Within r2SCAN-D4//PBE0-D3(BJ), the gas-phase reaction MoHCl3(PMe3)2 → MoCl2(PMe3)2 + HCl (remark: not checked against measurements; the products need a change of spin) is found to have an enthalpy of activation, ΔH‡, at T = 298 K for one step of 189.9 kJ mol⁻¹. the gas-phase reaction GaMe2(NHtBu) → GaMe2(NH2) + Me2C=CH2 was studied in PBE0-D3(BJ) (remark: not checked against measurements), where its enthalpy of activation, ΔH‡, at T = 298 K for one step equals 281.2 kJ mol⁻¹ and its ΔS^‡ for one step at 298 K, 1 bar equals 7 J/(mol K).